monoclinic CsBeCl$_{3}$ (C2/m) by GGA-PBEsol => electron effective mass m* 0.40 m_e
orthorhombic Mg$_{3}$PbSe$_{4}$ (Pmmm) by GGA-PBEsol => electron effective mass m* 0.29 m_e
orthorhombic K$_{2}$Li$_{2}$TiS$_{4}$ (C222) by SCAN+rVV10 (remark: doubtful) => electron effective mass m* 1.78 m_e
tetragonal CuAlI$_{4}$ (I$\bar{4}$) by LDA (remark: doubtful) => electron effective mass m* 0.67 m_e
triclinic Na$_{2}$InSbIBr$_{5}$ (P1) by r²SCAN (remark: doubtful) => electron effective mass m* 0.70 m_e
Ga2ZnGeO6 (R3) by GGA-PBEsol => electron effective mass m* 0.22 m_e
rhombohedral InGaSSe (R3m) by r2SCAN+D3(BJ) => electron effective mass m* 0.17 m_e
Cs2Na3LiSbAs (Pm) by r²SCAN => electron effective mass m* 0.17 m_e